Ba3Al2Si2 (space group Immm), neutral Al vacancy, 35-atom cell, from the pure elements by DFT-PBEsol → defect formation energy 1.5 eV
TaSiC2 (space group P63mc, No. 186), neutral Si on the C site (next to 3 Si and 1 Ta), relative to the pure elements, supercell of 32 atoms by revPBE (remark: doubtful: it includes the strain energy of another functional's geometry) → defect formation energy 2.3 eV
TiTaNb2C4 (space group P4mm, No. 99), neutral Ti vacancy, relative to the pure elements, supercell of 32 atoms by r²SCAN+rVV10+SOC (remark: doubtful: it includes the strain energy of another functional's geometry) → defect formation energy 6.2 eV
NiO (space group P42/mmc, No. 131), neutral O vacancy, O-rich case, periodic cell with 32 atoms by DFT-PBEsol → defect formation energy 3.4 eV
M'-YTaO4 (space group P2/c), neutral Ta vacancy, 24-atom cell, from the pure elements by optB86b-vdW (remark: doubtful: it includes the strain energy of another functional's geometry) → defect formation energy 17.5 eV
tetragonal BaTiO3 (space group P4mm), neutral Ba vacancy, 30-atom cell, from the pure elements by DFT-PBEsol → defect formation energy 9.2 eV
YScFe4 (space group F-43m, No. 216), neutral Sc vacancy, relative to the pure elements, supercell of 24 atoms by DFT (LDA) (remark: doubtful: it includes the strain energy of another functional's geometry) → defect formation energy 3.2 eV
In2PSb (space group P3m1, No. 156), neutral Sb on the P site, relative to the pure elements, supercell of 36 atoms by PET-OMat-S+D3(BJ) (machine-learned potential) → defect formation energy 0.1 eV
GaAlB2N4 (space group P3m1, No. 156), neutral Al on the B site (4-fold site), relative to the pure elements, supercell of 32 atoms by DFT-PBEsol (remark: doubtful: it includes the strain energy of another functional's geometry) → defect formation energy -0.3 eV
Nb (space group Im-3m), neutral Nb vacancy, 32-atom cell, from the pure elements by DFT-PBEsol (remark: doubtful) → defect formation energy 2.7 eV; vs expt.: Nb (bcc, Im-3m): vacancy formation energy 2.65 eV
ScAl3C3 (space group P63/mmc, No. 194), neutral O in an interstitial position, relative to the pure elements, supercell of 42 atoms by DFT-PBE (remark: doubtful: it includes the strain energy of another functional's geometry) → defect formation energy 1.0 eV
PdAu (space group R-3m, No. 166), neutral Pd on the Au site, Pd-rich case, periodic cell with 32 atoms by rVV10 (remark: doubtful: it includes the strain energy of another functional's geometry) → defect formation energy -0.1 eV